Simulation summary

Pt(111)/w-Al0.67Sc0.33N(0001)/Pt(111) capacitor in short circuit, 8 cation planes thick, ordered alloy with zigzag chains of the rarer cation, fcc Pt strained to fit the film, abrupt single-domain model, polarized from bottom to top, with one N vacancy in the outermost layer at the top interface, one per 55 Å², neutral cell, planes counted from the interface that the polarization points away from by r2SCAN+rVV10 (remark: not checked against measurements) => mean Bader charge per cation in cation plane 7 2.23 e, mean Bader charge per cation in cation plane 8 2.13 e